Computed values

r²SCAN gives the recoil ejection of SiBr from the surface of surface obtained by adding 1.7 HBr units per nm² to clean Si(100) with p(2×2) dimer buckling (center-of-mass impulse on SiBr along the outward normal, with its Si atom 2.08 Å below the highest atom and 3 Si-Si bonds to the substrate, cell area 1.18 nm², T = 0 K) (remark: this method missed its lab check on differences between elements' cohesive energies) a frozen-atom removal energy (to take neutral SiBr far away with every atom frozen) of 6.35 eV. HSE06-D3(BJ)//r2SCAN+rVV10 with a CCSD(T) cluster correction gives the reaction OH* + NH3 → NH2* + H2O (surface group's replacement) on OH-terminated α-cristobalite SiO2(101) with 4.9 OH nm⁻² as single silanols (A_cell = 1.63 nm²) (remark: not checked against measurements) an adsorption energy before reaction (negative if bound) of -0.70 eV, a reaction energy (from the separated reactants to the separated products) of 0.43 eV, a reaction energy (from the separated reactants to the adsorbed products, before desorption) of -0.24 eV and a desorption energy of the gaseous product of 0.66 eV. PBEsol gives perovskite SrHfO3 with 1 Ce for Hf in 8 formula units (stress-free, space group P-1, pseudocubic axes a ≤ b ≤ c, single domain at 0 K and fixed strain) (remark: the same calculation in r2SCAN+rVV10 missed its lab check) a mean static permittivity of 31.5, a static permittivity along a of 34.5, a static permittivity along b of 29.5 and a static permittivity along c of 30.4. HSE06 on r2SCAN geometries predicts that an O atom (bonded to 2 In and 1 Ga; 2.48 Å from the defect) at interstitial H (charge +1; as a hydroxyl; nearest metals Ga at 2.4 Å, In at 2.6 Å, Ga at 2.9 Å, In at 2.9 Å and In at 3.1 Å) in a-InGaO (In:Ga = 2:1) (remark: such values missed their lab check; a learned potential made the glass) has a quadrupole coupling C_Q of ¹⁷O of 5.67 MHz. r2SCAN ΔSCF on r2SCAN+rVV10 geometries predicts that a surface Hf atom (bonded to 6 O, and to Se of the adsorbate; 1.3 Å below the adsorbate-free surface's top heavy atom; one of 2 alike) beside reacted H2Se (split into HSe (on Hf) and H (on O)) on pristine (-111) facet of m-HfO2 (adsorbate coverage of 0.76 per nm²) (remark: its lab check passed, but had no case like this; its calibration, in a metal, may not carry over; other products may be lower; less sure for a transition metal in a compound) has a core-level Hf 4f7/2 binding energy (from the vacuum level of the adsorbate-free surface, calibrated to one measured line) of 21.57 eV. r2SCAN+rVV10//rev-vdW-DF2 predicts that the reaction Mo(Cp)* → Mo(cyclo[CCHCHCHCH])* + H* on Si-terminated Mo5Si3(110) (remark: the same calculation in rev-vdW-DF2 missed its lab check) has an activation barrier from the adsorbed reactant of 1.54 eV. r2SCAN + transition-state theory with a kT/h prefactor gives an unsaturated bond on a Ge atom bonded to three other Ge atoms, close to the interface of HfO2 on Ge(001) (0.7 Å into the Ge from interface 2, the lower (001) face of Ge against HfO2, total charge -1, reaction: Ge-H + H in a bond of the channel → bare Ge + H2) (remark: one path at one site in one model; the bonds that change differ from those named; not checked against measurements) a log10 of the zero-point-corrected forward rate per second (at 125 °C) of 5.3, a log10 of the zero-point-corrected forward rate per second (at 400 °C) of 8.6, a log10 of the zero-point-corrected reverse rate per second (at 125 °C) of -5.8 and a log10 of the zero-point-corrected reverse rate per second (at 400 °C) of 2.1. LAK on r2SCAN geometries predicts that an O atom (bonded to 1 Ga and 2 Zn; 2.67 Å from the defect) at an O vacancy with one H 2.7 Å away (charge -1; as H on metal; the missing O was bonded to 1 Ga and 2 Zn; the metals nearest to the vacant site are Ga at 1.4 Å, Zn at 1.8 Å, Ga at 2.9 Å, Zn at 3.4 Å and Ga at 3.7 Å) in reduced-density amorphous InGaZnO4 (ρ = 5.53 g cm⁻³) (remark: such values missed their lab check; a learned potential made the glass; metals trap two of the electrons, and in HSE06 such forms are almost never as stable as charge +1) has a quadrupole coupling C_Q of ¹⁷O of 3.78 MHz. LC-ωPBE-D3(BJ)/SMD//B3LYP-D4 predicts that the oxidation of the Si–H bond in the silicon cluster model Si(SiH3)F2–H by ClO⁻ in aqueous solution (3 extra explicit H2O, [etchant] = 1 M, multistep oxidation, not the lowest path found) (remark: this method missed its lab check; rough, as a constrained structure stands in for a saddle; only the oxidant's O transfer was searched, and its Cl transfer may be much faster) has a Gibbs energy barrier at 25 °C (largest rise from the reactants or any minimum reached first) of 74.6 kJ/mol. optB88-vdW//rev-vdW-DF2 predicts that the reaction Ru(acac)3* → Ru(CH3C(O)CHC(CH2)O)(acac)2* + H* on Ru(0001) precovered with 13.2 Al per nm² (1.59 nm² cell, acac: acetylacetonate) (remark: the same calculation in rev-vdW-DF2 missed its lab check on clean surfaces' barriers; the surface itself rearranges; the search may have missed a lower arrangement of the layer) has an activation barrier from the adsorbed reactant of 0.75 eV. r²SCAN gives the Mn-O pair (Mn on Al's site and O off-centre on a vacant Ni site) in NiAl in Pm-3m (CsCl type structure, 108-site supercell, 4.52 Å apart, on lattice sites 4.75 Å apart, sharing no host neighbours, O beside 4 Al and 1 Ni) a magnetic moment of Mn of 3.77 μB and a magnetic moment of O of 0.00 μB. one-shot HSE06 on r2SCAN+rVV10 orbitals and geometries gives a free-standing (-111) film of 6 cation layers cut from monoclinic (P21/c) HfO2 (with 2 H2O taken up on each face, doped with 1 La for Hf and 1 interstitial H per 44 Å² cell, dopants in the outermost cation layer) (remark: not checked against measurements) a solution energy (taking up hexagonal La2O3 and H2O and giving off monoclinic HfO2) of -0.592 eV per La. r2SCAN ΔSCF on r2SCAN+rVV10 geometries gives a surface Mo atom (bonded to 10 Mo, and to 2 C of the adsorbate; 0.1 Å above the adsorbate-free surface's top heavy atom) beside intact adsorbed 2,2,6,6-tetramethyl-3,5-heptanedione (enol) on bare Mo(110) (coverage 0.65 per nm²) (remark: its lab check passed, but had no case like this) a core-level Mo 3d5/2 binding energy (from the Fermi level, calibrated to one measured line) of 227.64 eV, a core-level Mo 3d5/2 binding-energy shift (relative to the substrate's own line) of -0.26 eV, an initial-state part of the Mo 3d5/2 shift (relative to the substrate's own line) of -0.18 eV and a final-state (screening) part of the Mo 3d5/2 shift (relative to the substrate's own line) of -0.08 eV. r²SCAN gives an O atom (neighbours Ga at 1.81 Å (which has 3 O), Ga at 2.08 Å (5 O), In at 2.12 Å (5 O); 2.86 Å from the defect) at an O vacancy with one H 2.3 Å away (charge 0; as H on metal; the missing O was bonded to 2 In and 1 Ga; the metals nearest to the vacant site are Ga at 1.6 Å, In at 1.9 Å, In at 3.3 Å, In at 3.4 Å and Ga at 3.6 Å) in amorphous In-Ga-Zn-O (In:Ga:Zn = 2:3:1) (remark: a learned potential made the glass; this form is never the stable one in HSE06) a net s spin on the atom (in its PAW sphere) of 0.006 electrons and a net p spin on the atom (in its PAW sphere) of 0.087 electrons. ωB97M-V//r2SCAN+rVV10 predicts that acetic acid adsorbed on bare 4H-SiC(11-20) (coverage 0.93 per nm², intact) (remark: the same calculation in r2SCAN+rVV10 missed its lab check; at best metastable, as a reacted form is lower in r2SCAN+rVV10) has an adsorption energy (negative if bound) of -2.40 eV. detailed balance with unit sticking on RPBE//rev-vdW-DF2 gives Al(CH3)Cl2/Rh(100) (remark: the same calculation in rev-vdW-DF2 missed its lab check on binding energies; some starts fell apart, so it may be short-lived) a log10 of the desorption rate constant in s⁻¹ (200 °C) of 6.3, a log10 of the desorption rate constant in s⁻¹ (300 °C) of 8.1 and a log10 of the desorption rate constant in s⁻¹ (400 °C) of 9.4. LAK on r2SCAN geometries gives an O atom (bonded to 1 In, 1 Ga and 1 Zn; 2.33 Å from the defect) at interstitial H (charge +1; as a hydroxyl; nearest metals Zn at 2.3 Å, In at 2.4 Å, In at 2.6 Å, In at 2.7 Å and In at 3.5 Å) in amorphous In-Ga-Zn-O (In:Ga:Zn = 3:2:1) (remark: such values missed their lab check; a learned potential made the glass) a quadrupole coupling C_Q of ¹⁷O of 4.48 MHz. HSE06 predicts that zinc on the yttrium site (Zn(Y)) in C-type Y2O3 (charge 0, spin 1/2, on the Y site with 6 O at a mean 2.28 Å, about C1 symmetry, nucleus: Y with 6 O at 2.25 to 2.29 Å, 2.26 Å from the atom with the most spin) (remark: a lower, rearranged state exists) has a net spin on the atom (in its Voronoi cell) of -0.012 electrons, a net s spin on the atom (in its PAW sphere) of -0.002 electrons, a net p spin on the atom (in its PAW sphere) of -0.007 electrons and a net d spin on the atom (in its PAW sphere) of -0.014 electrons. PBEsol on HSE06 geometries gives tungsten on the zirconium site (W(Zr)) in monoclinic ZrO2 (charge -1, spin 3/2, about C1 symmetry, nucleus: O with 2 Zr at 2.00 to 2.15 Å and 1 W at 2.03 Å, 2.03 Å from the atom with the most spin) an isotropic ¹⁷O hyperfine coupling a of 1.25 MHz, an axial ¹⁷O hyperfine coupling b (A∥ = a + 2b) of 1.48 MHz, a quadrupole coupling eQVzz/h of ¹⁷O of -1.33 MHz and a net spin on the atom (in its Voronoi cell) of 0.107 electrons. r2SCAN molecular dynamics gives the oxygen recoil atom in MgO in Fm-3m (coordination 6 Mg, 184-atom box, 0 K, recoil angle ≈3° to [211] and 33° to a PKA-to-neighbor bond vector, impact parameter b = 1.1 Å for Mg 1.8 Å ahead) (remark: this method missed its lab check in oxides) a threshold displacement energy (for any lasting damage) of 41.0 eV and a threshold displacement energy (for a Frenkel pair, not necessarily of the struck atom) of 41.0 eV. ωB97M-V//ωB97X-D3(BJ) gives the gas-phase dissociation Co(CO)(NO)(thf)⁺ → Co(CO)(thf) + NO⁺ (thf: tetrahydrofuran) (remark: not checked against measurements; spin-contaminated) a dissociation energy at 0 K of 4.69 eV. r²SCAN gives Re on Ni's site in Ni2Si in Pnma (the lowest of the inequivalent sites) (remark: not checked against measurements) a solution energy (against bulk Re and bulk Ni) of 1.01 eV. HSE06 gives palladium on the aluminum site (Pd(Al)) in w-AlN (net spin moment: 2 μB for charge +1, 3 μB for charge 0) a transition level above valence band (+1/0) of 1.14 eV and a transition level below conduction band (+1/0) of 4.45 eV. rev-vdW-DF2 predicts that Mo(CO)6* → Mo(CO)5* + CO* on tetragonal MoSi2(112) (Si-terminated) with 19.4 Mo/nm² preadsorbed (slab cell with a surface area of 1.65 nm²) (remark: this method missed its lab check on clean surfaces' barriers; an adsorbed state may be short-lived; only an estimate, as no saddle converged; the top lies below the separated reactants or products) has an activation barrier from the adsorbed reactant of -0.06 eV.